{"compound": "short-circuited TiN(111)/ZrO2(001)/TiN(111) capacitor with a polar Pca2_1 film and Ti-terminated electrodes", "system": "8 cation planes thick, rock-salt TiN strained to fit the film, abrupt single-domain model, polarization counted from cubic fluorite, with 1/2 O removed and 1/2 N added for each outermost cation at its top interface, polarized away from the top interface, at the interface that the polarization points toward", "method": "r2SCAN+rVV10", "remark": "not checked against measurements; the film reconstructed here", "areal density of O(film)–Ti(electrode) contacts [per nm²]": 22.5, "shortest distance from a film oxygen atom to an electrode titanium atom [Å]": 2.01, "mean separation of film O and electrode Ti atoms in contact across the interface [Å]": 2.15, "areal density of Zr(film)–Ti(electrode) contacts [per nm²]": 23.8, "shortest distance from a film zirconium atom to an electrode titanium atom [Å]": 2.74, "mean separation of film Zr and electrode Ti atoms in contact across the interface [Å]": 3.24}